Computed values

At the PET-OMat-S (machine-learned potential) level, tetragonal Y3LuZn2In2 [P-4m2] shows a shear modulus (Hill average) of 28.64 GPa, a Young's modulus (Hill average) of 74.03 GPa, a highest zone-centre vibration of the computed cell of 183.1 cm⁻¹, an energy of mixing from Y2ZnIn and Lu2ZnIn in the Fm-3m structure of 1.491 meV/atom, a Poisson's ratio (Hill average) of 0.293 and a longitudinal speed of sound in a polycrystal of 3.788 km/s.
At the SevenNet-l3i5 (machine-learned potential) level, ScAl2F9 [P-3m1] shows a shear modulus (Hill average) of 59.63 GPa, a Young's modulus (Hill average) of 151.6 GPa, a highest zone-centre vibration of the computed cell of 709.9 cm⁻¹, an energy of mixing from AlF3 and ScF3 in the Pm-3m structure of 8.100 meV/atom, a Poisson's ratio (Hill average) of 0.271 and a longitudinal speed of sound in a polycrystal of 8.302 km/s.
According to PET-OMAD-S (machine-learned potential), hexagonal KBC [P-6m2] has a shear modulus (Hill average) of 105.9 GPa, a Young's modulus (Hill average) of 241.6 GPa, an elastic constant C11 of 367.9 GPa, an elastic constant C12 of 29.52 GPa, an elastic constant C13 of 14.19 GPa and an elastic constant C33 of 200.9 GPa.
According to PET-OMat-S+D3(BJ) (machine-learned potential), Bi2Sb2SeSTe4 [P2/m] has a shear modulus (Hill average) of 17.90 GPa, a Young's modulus (Hill average) of 45.81 GPa, a highest zone-centre vibration of the computed cell of 184.0 cm⁻¹, an energy of mixing from BiSbSeTe2 and BiSbSTe2 in the P2/m structure of 4.930 meV/atom and a Poisson's ratio (Hill average) of 0.280.
According to PET-OMAD-S (machine-learned potential), tetragonal Cs2Ca2AsP [P4mm] has a shear modulus (Hill average) of 11.79 GPa, a Young's modulus (Hill average) of 30.14 GPa, an elastic constant C11 of 45.46 GPa, an elastic constant C12 of 10.18 GPa, an elastic constant C13 of 14.41 GPa and an elastic constant C33 of 35.39 GPa.
According to Stillinger-Weber (force field), monoclinic ordered HgS0.8Se0.2 [Cm] has a shear modulus (Hill average) of 22.99 GPa, a Young's modulus (Hill average) of 61.67 GPa, a Poisson's ratio (Hill average) of 0.341, a longitudinal speed of sound in a polycrystal of 3.493 km/s, a transverse speed of sound in a polycrystal of 1.714 km/s and an elastic Debye temperature of 194.2 K.
At the SevenNet-l3i5 (machine-learned potential) level, tetragonal Zr6CB5 [P4/mmm] shows a shear modulus (Hill average) of 98.58 GPa, a Young's modulus (Hill average) of 250.0 GPa, an elastic constant C11 of 306.2 GPa, an elastic constant C12 of 182.1 GPa, an elastic constant C13 of 46.52 GPa and an elastic constant C33 of 454.9 GPa.
According to DFT-PBEsol, monoclinic Rb2CuAgZn2Se4 [C2/m] has a shear modulus (Hill average) of 8.08 GPa, a Young's modulus (Hill average) of 21.62 GPa, a highest zone-centre vibration of the computed cell of 314.0 cm⁻¹, a Poisson's ratio (Hill average) of 0.337, a longitudinal speed of sound in a polycrystal of 2.549 km/s and a transverse speed of sound in a polycrystal of 1.264 km/s.
According to MACE-MPA-0 (machine-learned potential), tetragonal VIr5 [P4/mmm] has a shear modulus (Hill average) of 172.8 GPa, a Young's modulus (Hill average) of 446.5 GPa, an elastic constant C11 of 646.3 GPa, an elastic constant C12 of 200.6 GPa, an elastic constant C13 of 248.2 GPa and an elastic constant C33 of 535.0 GPa.
At the MACE-MPA-0+D3(BJ) (machine-learned potential) level, rhombohedral CsLi2Sb [R-3m] shows a shear modulus (Hill average) of 15.23 GPa, a Young's modulus (Hill average) of 36.96 GPa, an elastic constant C11 of 69.79 GPa, an elastic constant C12 of 16.71 GPa, an elastic constant C13 of 0.87 GPa and an elastic constant C33 of 34.13 GPa.
At the EAM (force field) level, Pt4Cu [I4/m] shows a shear modulus (Hill average) of 73.70 GPa, a Young's modulus (Hill average) of 202.8 GPa, an elastic constant C11 of 353.2 GPa, an elastic constant C12 of 221.9 GPa, an elastic constant C13 of 240.3 GPa and an elastic constant C33 of 342.5 GPa.
According to DFT-PBEsol, cubic Y6Al2C [Fm-3m] has a shear modulus (Hill average) of 45.42 GPa, a Young's modulus (Hill average) of 109.8 GPa, an elastic constant C11 of 116.0 GPa, an elastic constant C12 of 36.21 GPa, an elastic constant C44 of 49.53 GPa and a Poisson's ratio (Hill average) of 0.209.